Simulation summary

We ran r2SCAN+rVV10 on a substrate-free HfO2 film 6 cation layers thick, cut parallel to the (-111) plane of the monoclinic P21/c crystal (bare, doped with 2 N for O and 1 O vacancy per 44 Å² cell, dopants in the second cation layer) (remark: this method missed its lab check) and found that its dopant segregation energy with respect to the film centre (negative if favourable) is -0.164 eV per N.
When a free-standing (100) slab of polar orthorhombic (Pca21) ZrO2 with 6 cation layers (polar axis c, 1×2 cell, bare, doped with 2 N for O and 1 O vacancy per 51 Å² cell, dopants in the second cation layer) is calculated with PBEsol on r2SCAN+rVV10 geometries (remark: the same calculation in r2SCAN+rVV10 missed its lab check; the doped film is only metastable; the doped film is only metastable with the dopants in the middle), the dopant segregation energy with respect to the film centre (negative if favourable) is -0.234 eV per N.
We ran one-shot HSE06 on r2SCAN+rVV10 orbitals and geometries on a substrate-free Hf0.5Zr0.5O2 film 6 cation layers thick, cut parallel to the (-111) plane of the monoclinic P21/c crystal (Hf and Zr in alternate planes, bare, doped with 2 N for O and 1 O vacancy per 44 Å² cell, dopants in the second cation layer) (remark: the same calculation in r2SCAN+rVV10 missed its lab check; includes a move of the O vacancy to the surface) and found that its dopant segregation energy with respect to the film centre (negative if favourable) is -0.423 eV per N.